DFT results

MACE-MPA-0 (machine-learned potential) predicts that Cs2Cu2HfTe4 (C222, orthorhombic) has an energy of formation of -0.70 eV/atom.